DFT results

Bis(cyclopentadienyl)dimethylhafnium adsorbed on a full inhibitor layer of aniline (bound by aniline → C6H6N* + ½ H2; 2.0 per nm²) on bare W(110) (1.48 nm² cell) was studied in optB88-vdW//r²SCAN+rVV10 (remark: not checked against measurements), where its non-dissociative adsorption energy (negative if bound) equals -1.02 eV.
Within optB88-vdW//r²SCAN+rVV10, (1,3-cyclohexadiene)(p-cymene)ruthenium adsorbed on a full inhibitor layer of butanethiol (bound by BuSH → C4H9S* + ½ H2; 5.7 per nm²) on clean Ru(0001) surface (supercell area of 1.57 nm²) (remark: not checked against measurements) is found to have a non-dissociative adsorption energy (negative if bound) of -0.89 eV.
Within r²SCAN+rVV10, HfCl4 adsorbed on a full inhibitor layer of benzoic acid (bound by PhCOOH + NH2* → C7H5O2* + NH3; 4.3 per nm²), less one molecule per cell, on amorphous Si3N4 with 4.3 NH2 and 4.3 NH per nm² (1.16 nm² cell) (remark: not checked against measurements; one patch of a glass that a learned potential made; the slab has a lower form) is found to have a non-dissociative adsorption energy (negative if bound) of -0.61 eV.
RuO4 adsorbed on α-cristobalite SiO₂(101) slab terminated by single silanols at a coverage of 4.9 nm⁻² (supercell area of 1.63 nm²) was studied in rev-vdW-DF2//r²SCAN+rVV10 (remark: not checked against measurements), where its non-dissociative adsorption energy (negative if bound) equals -0.33 eV.
Bis(ethylcyclopentadienyl)ruthenium adsorbed on a full inhibitor layer of chlorotrimethylsilane (bound by SiMe3Cl → SiC3H9* + Cl*; 2.2 per nm²), less one molecule per cell, on bare TiN(100) (1.78 nm² cell) was studied in optB88-vdW//r²SCAN+rVV10 (remark: not checked against measurements), where its non-dissociative adsorption energy (negative if bound) equals -1.69 eV.
Within rev-vdW-DF2//r²SCAN+rVV10, Hf(NO3)4 adsorbed on a full inhibitor layer of butanethiol (bound by BuSH → C4H9S* + ½ H2; 6.1 per nm²), less one molecule per cell, on clean Cu(111) surface (supercell area of 1.48 nm²) (remark: not checked against measurements; the adsorbed precursor is ionized, so this holds only at about one per cell) is found to have a non-dissociative adsorption energy (negative if bound) of -0.86 eV.
Pentanenitrile adsorbed on a-HfO₂ (6.7 OH/nm²) (supercell area of 1.19 nm²) was studied in r²SCAN+rVV10 (remark: not checked against measurements; one patch of a glass that a learned potential made), where its non-dissociative adsorption energy (negative if bound) equals -1.18 eV.
Tricarbonyl(trimethylenemethane)ruthenium adsorbed on a full inhibitor layer of butylphosphonic acid (bound by BuPO3H2 + OH* → PC4H10O3* + H2O; 5.4 per nm²), less one molecule per cell, on a-Al₂O₃ (7.2 OH/nm²) (supercell area of 1.11 nm²) was studied in optB88-vdW//r²SCAN+rVV10 (remark: not checked against measurements; one patch of a glass that a learned potential made; the reference layer relaxed to a lower form; the slab has a lower form), where its non-dissociative adsorption energy (negative if bound) equals -0.81 eV.